Computed values

According to r2SCAN, V5Ta9Ti4Ge6C12 in Cm has a ΔHf of -0.7 eV atom⁻¹.
At the r2SCAN level, TaHfC2 in R-3m shows a ΔHf of -0.9 eV atom⁻¹.
At the r2SCAN level, Hf3MnN4 in Pm-3m shows a ΔHf of -1.6 eV atom⁻¹.
At the r2SCAN level, orthorhombic GaLaO3 shows a ΔHf of -3.0 eV atom⁻¹.
At the r2SCAN level, La3MnN5 in I4/mcm shows a ΔHf of -1.2 eV atom⁻¹.
At the r2SCAN level, Ta4CaN3 in R-3m shows a ΔHf of -1.1 eV atom⁻¹.
At the r2SCAN level, ZnSrO2 in Pnma shows a ΔHf of -2.3 eV atom⁻¹.
At the r2SCAN level, ZnSbP in P41212 shows a ΔHf of -0.1 eV atom⁻¹.
At the r2SCAN level, SnInPt3 in R-3m shows a ΔHf of -0.6 eV atom⁻¹.